According to PBEsol, MoSeTe [P-6m2] (remark: doubtful: it includes the strain energy of another functional's geometry) has a heat of formation of -0.4 eV per atom.
At the LDA level, ordered W₀.₅Mo₀.₅S₀.₅Se₁.₅ [Cm] shows a heat of formation of -0.8 eV per atom.
According to LDA, PbTiBr₆ [R3] (remark: doubtful: it includes the strain energy of another functional's geometry) has a heat of formation of -1.4 eV per atom.
According to PBE, ordered CuGa₀.₅Al₀.₅O₂ [P-3m1] has a heat of formation of -1.7 eV per atom.
At the SevenNet-l3i5 (machine-learned potential) level, Ag₆CS [P-6m2] shows a heat of formation of 0.6 eV per atom.
At the SevenNet-0 (machine-learned potential) level, Cs₂FCl [R-3m] shows a heat of formation of -2.3 eV per atom.
According to PBE, Hg₂AsF [P-6m2] has a heat of formation of -0.5 eV per atom.
At the r2SCAN level, ordered Mg₀.₂₅Cd₀.₇₅S₀.₅Se₀.₅ [P3m1] shows a heat of formation of -1.0 eV per atom.